HSE06 on r2SCAN+rVV10 geometries run on heterobilayer with GaS on top of polar CuGaP2Se6, supercell √3×√3 over 1×1, rotated 30°, polar layer adapted to fit, change from the polar dipole pointing away from GaS to pointing toward GaS (remark: not checked against measurements) finished: valence-band offset shift Δ[Ev(GaS) − Ev(polar layer)] = -0.327 eV, Δ[⟨φ⟩(GaS atoms) − ⟨φ⟩(polar-layer atoms)] = 0.315 V